t-LaNbO<sub>4</sub>, (001) face, slab thickness = 8.6 Å | DFT (PBEsol) | conduction band minimum below the vacuum level 2.97 eV
ordered AlP<sub>0.5</sub>Sb<sub>0.5</sub> (R3m), (11-20) face, slab thickness = 4.1 Å | hybrid DFT (HSE06) | ionization potential 6.01 eV
Sr<sub>2</sub>CuO<sub>3</sub> (strontium copper oxide) (Immm), (001) face, slab thickness = 19.1 Å | DFT (PBEsol) | electron work function 2.26 eV
NaBiS2 (R-3m), (11-20) surface, 4.0 Å film | DFT (PBE) | ionization potential 4.83 eV
Sr2GaVO6 (Fm-3m) | DFT (PBEsol) | mean atomic volume 11.3 A^3/atom
CNNb<sub>2</sub> (Imm2), neutral carbon vacancy defect, 32-atom cell, chemical potentials of the pure elements | DFT (PBEsol) | E<sub>form</sub> 1.58 eV
Na<sub>2</sub>MoO<sub>4</sub> (sodium molybdenum oxide) (Fd-3m), neutral oxygen vacancy defect, 28-atom cell, chemical potentials of the pure elements | DFT (PBEsol) | E<sub>form</sub> 5.16 eV
InP (indium phosphide), (110) face, slab thickness = 16.9 Å | PBEsol+D3 | conduction band minimum below the vacuum level 4.19 eV [experiment: electron affinity = 4.38 eV (single crystal, (110) face, photoelectric threshold minus gap)]
As<sub>2</sub>B<sub>3</sub>Sb (Imm2), (100) face, slab thickness = 6.9 Å | DFT (LDA) | ionization potential 5.34 eV
Sc<sub>2</sub>In<sub>2</sub>GaN<sub>5</sub> (scandium indium gallium nitride) (Cm), carbon incorporated on the nitrogen sublattice (site 4 of 5), 1 out of 15 | DFT (PBE) (remark: doubtful: it includes the strain energy of another functional's geometry) | energy of substitution 3.03 eV
ordered Mg<sub>0.5</sub>Cd<sub>0.5</sub>Se (P3m1), (11-20) face, slab thickness = 8.6 Å | HSEsol | computed lowest direct bandgap 2.898 eV
BaSrCuO<sub>3</sub> (barium strontium copper oxide) (C2/m) | MACE-MPA-0 (machine-learned potential) | Hill-averaged shear modulus G<sub>H</sub> 46.47 GPa | E<sub>VRH</sub> 118.6 GPa | Poisson's ratio (Voigt–Reuss–Hill average) 0.276 | longitudinal sound velocity v<sub>l</sub> (polycrystalline) 5.113 km s⁻¹ | polycrystalline shear wave velocity 2.845 km s⁻¹ | Debye temperature Θ<sub>D</sub> from the average sound velocity 372.6 K
LaMg2Al3 (P6/mmm) | DFT (PBEsol) | electronic density of states near the Fermi level (within about 0.4 eV) 0.483 states/eV per atom
Ca<sub>3</sub>I<sub>3</sub>P (I4<sub>1</sub>32), selenium incorporated on the iodine sublattice, 1 out of 12 | DFT (PBEsol) | energy of substitution 1.62 eV
NbMoReS<sub>6</sub> (niobium molybdenum rhenium sulfide) (Cm), two-dimensional structure, 2 ML | r²SCAN+D3(BJ)-ATM | effective mass of electrons 0.67 m0
Zr3CN2 (I4/mmm), O substituting for N, 10% O | DFT (PBEsol) | electronic density of states near the Fermi level (within about 0.4 eV) 0.256 states/eV per atom